Calculated properties

- second transition state in the aqueous cleavage of the Si-B bond of SiH2(OH)-BH3⁻ (a cluster model of boron-doped silicon) by water, 3 further explicit waters, in pure water, direct path with no adduct; at this point: Si-O forms and Si-B breaks: ωB97M-V/SMD//B3LYP-D4 Si-B Wiberg bond order (bond to the leaving group) 0.19, intrinsic atomic orbital charge on the central Si 1.24 e, intrinsic atomic orbital charge on the leaving B -0.35 e, Si-O Wiberg bond order (forming bond) 0.15
- the first transition state in the aqueous cleavage of the Si-B bond of Si(OH)3-BH3⁻ (a cluster model of boron-doped silicon) by HF, 3 further explicit waters, etchant at 1 mol/L, direct path with no adduct; at this point: H transfer: ωB97M-V/SMD//B3LYP-D4 Si-B Wiberg bond order (bond to the leaving group) 0.87, intrinsic atomic orbital charge on the central Si 1.68 e, intrinsic atomic orbital charge on the leaving B -0.68 e
- the transition state in the aqueous oxidation of the Si-B bond of SiH2(OH)-BH3⁻ (a cluster model of boron-doped silicon) by peracetic acid, 3 further explicit waters, etchant at 1 mol/L, one-step oxidation; at this point: Si-O forms, B-O forms, Si-B breaks and O-O breaks: ωB97M-V/SMD//B3LYP-D4 Si-B Wiberg bond order (bond to the leaving group) 0.87, intrinsic atomic orbital charge on the central Si 0.98 e, intrinsic atomic orbital charge on the leaving B -0.70 e, Si-O Wiberg bond order (forming bond) 0.18
- the second transition state in the aqueous cleavage of the Si-B bond of SiH2(OH)-BH3⁻ (a cluster model of boron-doped silicon) by OH⁻, 3 further explicit waters, etchant at 1 mol/L, direct path with no adduct; at this point: Si-O forms, Si-B breaks and H transfer: ωB97M-V/SMD//B3LYP-D4 (remark: continuum solvation is poor at so high a charge) Si-B Wiberg bond order (bond to the leaving group) 0.20, intrinsic atomic orbital charge on the central Si 1.24 e, intrinsic atomic orbital charge on the leaving B -0.34 e, Si-O Wiberg bond order (forming bond) 0.10
- the transition state in the aqueous oxidation of the Si-B bond of SiH2(OH)-BH3⁻ (a cluster model of boron-doped silicon) by H2O2, 3 further explicit waters, etchant at 1 mol/L, one-step oxidation; at this point: Si-O forms, B-O forms, Si-B breaks, O-O breaks and H transfer: ωB97M-V/SMD//B3LYP-D4 (remark: probably too high, as this functional overestimates saddles with a long O-O bond) Si-B Wiberg bond order (bond to the leaving group) 0.80, intrinsic atomic orbital charge on the central Si 1.00 e, intrinsic atomic orbital charge on the leaving B -0.63 e, Si-O Wiberg bond order (forming bond) 0.24
- intermediate in the aqueous cleavage of the Si-B bond of SiH2(OH)-BH3⁻ (a cluster model of boron-doped silicon) by F⁻, 3 further explicit waters, etchant at 1 mol/L, direct path with no adduct; at this point: with the bond whole: ωB97M-V/SMD//B3LYP-D4 (remark: continuum solvation is poor at so high a charge) Si-B Wiberg bond order (bond to the leaving group) 0.24, intrinsic atomic orbital charge on the central Si 1.24 e, intrinsic atomic orbital charge on the leaving B -0.34 e
- first transition state in the aqueous cleavage of the Si-B bond of SiH2(OH)-BH3⁻ (a cluster model of boron-doped silicon) by HF2⁻, 3 further explicit waters, etchant at 1 mol/L, direct path with no adduct; at this point: H transfer: ωB97M-V/SMD//B3LYP-D4 (remark: continuum solvation is poor at so high a charge) Si-B Wiberg bond order (bond to the leaving group) 0.94, intrinsic atomic orbital charge on the central Si 1.01 e, intrinsic atomic orbital charge on the leaving B -0.60 e